Formula; Symmetry; Theory; Volume per atom [Å³/atom]
In2Sc2YN5; Immm; MACE-MPA-0+D3(BJ) (machine-learned potential); 12